r2SCAN+rVV10 predicts that one CO2 molecule in Si₄O₅N₂ glass (at one cell's lowest site, centred 2.87 Å from the nearest atom of the undisturbed glass, closest contact C to O 2.86 Å, at rest) (remark: a learned potential made the glass; for the intact gas, which may also react with the glass) has a net Bader charge on the molecule of -0.02 e, a maximum bond length in the molecule of 1.170 Å, a largest single-atom displacement of the glass network of 0.06 Å and a strain energy of the glass network of 0.01 eV.

DD-r2SCAN predicts that a vacant silicon site in 3C-silicon carbide in F4̄3m (net spin 0 μB at charge 0 and 1 μB at charge -1, in a metastable form at charge -1) (remark: the spin is unsure; may be a broken-symmetry spin state; such barriers missed their lab check, and real ones can be far lower) has an electron capture barrier Eb (classical, CCD, initial charge state q = 0) of 0.27 eV, a non-radiative electron-capture barrier by Marcus theory, starting from charge state 0 of 0.27 eV and a non-radiative hole-capture barrier by Marcus theory, starting from charge state -1 of 2.28 eV.

rev-vdW-DF2 gives an ordered monolayer of the amine C12H27N (R-NH2 → RNH2*, R = dodecyl) on bare monoclinic HfO2(-111) (4.58 molecules per nm², 2 per cell) (remark: not checked against measurements) a ΔE_rxn per molecule (vs uncoated surface + gas, negative if favourable) of -1.92 eV and a monolayer formation energy per unit area from the uncoated surface and the gas (negative if favourable) of -8.8 eV/nm².

PBEsol on r2SCAN geometries predicts that aluminum at an interstitial site in ditantalum nitride in P3̄1m (remark: not checked against measurements; it pushes an atom of N off its site) has an E_sol(Al) vs. bulk Al of 6.27 eV.

RPBE on rescaled r2SCAN geometries gives an isolated [100] nanowire with a diameter of 0.46 nm, made of molybdenum disilicide in I4/mmm (4 atoms per repeat, as Mo2Si2, 300 K, current along the wire) (remark: not checked against measurements; functionals differ widely on its moments) a conductance in the ballistic limit (Fermi energy shifted by -0.2 eV) of 3.13 G₀, a conductance in the ballistic limit (Fermi energy shifted by -0.1 eV) of 3.01 G₀, a conductance in the ballistic limit (Fermi energy shifted by +0.1 eV) of 3.01 G₀ and a conductance in the ballistic limit (Fermi energy shifted by +0.2 eV) of 3.35 G₀.

ωB97M-V/SMD//B3LYP-D4 predicts that the aqueous cleavage of the Si-O bond of SiF3-OSi(CH3)3 (a cluster model of a silylated oxide or low-k film) by OH⁻ (3 further explicit waters, etchant at 1 mol/L, associative path) (remark: this method missed its lab check; no saddle was found, so a constrained structure stands in for it) has a relative Gibbs energy of TS1 (Si-O bond forming and H transfer, 25 °C, separated reactants taken as zero) of 34.9 kJ mol⁻¹.

rev-vdW-DF2//r2SCAN+rVV10 gives the reaction O-H* + HfCl4 → O-HfCl3* + HCl (first ligand exchange) on GaAs(110), with one OH on each top Ga and one H on each top As (1.35 nm² cell) (remark: r2SCAN+rVV10 missed its lab check on barriers) a surface reaction barrier from the adsorbed reactant, E_act of 0.53 eV, a ΔETS with reactants at infinite separation as reference of -0.93 eV, a backward barrier from the adsorbed products of 0.04 eV and an overall activation energy, largest rise from any state to a later one, with desorption included of 0.66 eV.

r2SCAN ΔSCF on r2SCAN+rVV10 geometries gives a Cl atom (in Cl3Nb; bonded to Nb; Cl-Nb 2.33 Å) of reacted NbCl5 (split into Cl3Nb (on Al and Ru) and 2 × Cl (on Al and Ru)) on bare RuAl(110) surface (coverage 1.00 per nm²) (remark: not checked against measurements; other products may be lower) a Cl 2p3/2 XPS chemical shift (work function of the adsorbate-free surface added) from the average of the chemically distinct Cl atoms bonded to Nb in gas-phase NbCl₅ of -2.45 eV, an initial-state part of the Cl 2p3/2 shift (relative to Cl bonded to Nb in gaseous NbCl5, the mean over its unlike such atoms, after adding the adsorbate-free surface's work function) of -0.27 eV and a final-state (screening) part of the Cl 2p3/2 shift (relative to Cl bonded to Nb in gaseous NbCl5, the mean over its unlike such atoms, after adding the adsorbate-free surface's work function) of -2.18 eV.

transition-state theory on r2SCAN+rVV10 (no better than guessing on published processes) predicts that the initial uptake of bis(ethylcyclopentadienyl)ruthenium after the inhibitor trimethoxy(propyl)silane (100 Pa; a full layer wherever it stays) on clean Ru(0001) surface versus an a-HfO₂ surface with 6.7 OH groups per nm² (precursor at 10 Pa) (remark: this method missed its lab check on sticking probabilities; first steps on ideal surfaces, not a film's selectivity; one patch of a glass that a learned potential made; this approach missed its lab check on selectivity; uptake on Ru(0001) is rough) has a log10[uptake rate on Ru(0001) / uptake rate on HfO₂] at 150 °C of 38.6.

r2SCAN+rVV10 predicts that wurtzite AlN alloyed with Gd at 16.7% of the cation sites ((0001) film at +1% biaxial strain, one quasi-random Al40Gd8N48 cell, uniform polarization reversal through the layered hexagonal structure) (remark: 4f levels left out) has a volume per cation at the transition state of 21.53 Å3, a ratio of lattice constants c/a at the transition state of 1.436 and a computed bandgap (at the transition state) of 2.32 eV.

LAK + Landauer transport predicts that the fcc-Cu(111)/bcc-Mo(110)/fcc-Cu(111) double interface enclosing 4 atomic planes of Mo (listed from the bottom up, matched at 10:8:10 surface cells, strained by up to 1.1%, each crystal's close-packed rows turned from the last one's by 6° then 6°, the two leads aligned) (remark: the same calculation in r2SCAN missed its lab check on sharp joins of pure metals; an idealized interface) has a specific resistance of 1.55 fΩ m², an average probability of electron reflection of 63.2 % and a Landauer–Büttiker conductance per unit area of 0.4087 ×10¹⁵ S/m².

DD-PBE0 on HSE06 geometries gives a complex of hydrogen at an interstitial site and a silicon vacancy in diamond cubic silicon in Fd3̄m (charge 0, spin 1/2, about Cs symmetry, nucleus: Si with 4 Si at 2.36 Å, 5.9 Å from the atom with the most spin, mean of 2 alike) a ∫(ρ↑ − ρ↓) dV over the atom's Voronoi cell of 0.017 electrons.

DFT-r2SCAN predicts that interstitial H near the Si₀.₇₅Ge₀.₂₅/Si(001) interface, with the Si₀.₇₅Ge₀.₂₅ pseudomorphic (4.1 Å into the Si0.75Ge0.25 from interface 1, bonded to 1 Ge + 1 Si at charge +1, bonded to 1 Si at charge -1, Fermi level at the VBM of Si0.75Ge0.25, against H2 molecules) (remark: one site in one model; not checked against measurements) has a formation energy of the defect with charge q = +1 of 1.29 eV, a formation energy of the defect with charge q = 0 of 1.67 eV and a formation energy of the defect with charge q = -1 of 1.78 eV.

r2SCAN+rVV10 gives the reaction O-H* + O-Sn(NMe2)3* → (O)2Sn(NMe2)2* + HNMe2 (later ligand exchange; following O-H* + Sn(NMe2)4 → O-Sn(NMe2)3* + HNMe2; the grafted Sn is bonded to one O of the surface) on amorphous SiO₂ with a surface OH concentration of 4.1 per nm² (1.45 nm² cell) (remark: one patch of a glass that a learned potential made) a TS distance between the H and N atoms that become bonded of 1.11 Å, a TS distance between the Sn and O atoms that become bonded of 3.06 Å, a TS bond length of the O–H bond that is cleaved of 1.42 Å, a TS bond length of the Sn–N bond that is cleaved of 2.17 Å and a lower bound on ν‡ (imaginary mode, absolute value) of 58 cm-1.

ωB97X-D3(BJ) gives gaseous Y(SH)⁻ (doublet, anion of: (sulfanyl)yttrium) a zero-point energy correction of 0.202 eV.

DFT-PBEsol predicts that a random distribution of interstitial hydrogen in copper dialuminide in I4/mcm (11.9 per 100 lattice sites) has a d_min(H–H) of 2.16 Å, a shortest H–Cu distance of 3.09 Å, a shortest H–Al distance of 1.66 Å, a d_min(Cu–Cu) of 2.44 Å, a shortest Cu–Al distance of 2.46 Å and a d_min(Al–Al) of 2.67 Å.